alpha′-gallium sesquisulfide [#9] by r2SCAN => lowest optical phonon at the zone centre (negative if imaginary) 73.88 cm⁻¹
BaNiSnGe2 [I4mm] by PBEsol+DMFT => largest lasting moment of a d shell in the paramagnet 0.046 μB, largest instantaneous moment of a d shell 0.975 μB, mass enhancement of the quasiparticles 1.117
Ba4N2HI [#166], +2.25% [0001] uniaxial strain, lateral dimensions fixed by r2SCAN => static dielectric constant 60.7
Y-Ti-Ru compound YTiRu2 [#123] by PBEsol => formation energy -0.44 eV per atom
PbCd2S3 (lead cadmium sulfide) [#44], uniaxially strained by +3% along [001] by PBEsol (remark: without LO-TO splitting) => highest zone-center phonon 284 cm⁻¹
Y3Sc2Al2N7 [R-3m] by r2SCAN => calculated smallest direct gap 1.287 eV
Y2O2Se [P-3m1] by HSE06 => calculated smallest direct gap 3.430 eV
PbCdSn2Se4 (lead cadmium tin selenide) [#47], shear strain of +1.12% between the [100] and [010] directions by SevenNet-0 (machine-learned potential) => energy relative to the unstrained cell 0.141 meV/atom, shear stress 0.149 GPa
Li-Ti-Ir-Sn compound LiTiIrSn [#216], in the unit cell of LiHfIrSn by r2SCAN => mean distance to the nearest neighbour 2.782 Å, mean distance from the Ti site to its 8 nearest neighbours 2.782 Å
BeZnS2 (beryllium zinc sulfide) [#115] by SCAN => formation energy -1.08 eV per atom
Ta10VMo [I4/mmm] by r2SCAN => density of states within about 0.4 eV of the Fermi level 1.217 states/eV per atom, highest zone-centre vibration of the computed cell 225.0 cm⁻¹, energy of mixing from Ta5V and Ta5Mo in the P4/mmm structure -0.107 meV/atom
Fe-Au-Bi compound FeAuBi3 [#11] by PET-OMat-S (machine-learned potential) => lowest optical phonon at the zone centre (negative if imaginary) 28.60 cm⁻¹